According to PBEsol, the (11-20) surface of InAlN2 [P3m1] (6.6 Å film) has a mean nearest-neighbour (NN) spacing of 1.903 angstrom, a slab thickness between the outermost nuclei of 5.317 angstrom and a closest atom–atom distance of 1.810 angstrom.
At the PBEsol level, the ordered Hf<sub>0.5</sub>Zr<sub>0.5</sub>(11-20) surface [P-6m2, No. 187] (7.9 Å thick) shows a mean nearest-neighbour (NN) spacing of 2.992 angstrom, a slab thickness between the outermost nuclei of 6.085 angstrom and a closest atom–atom distance of 2.972 angstrom.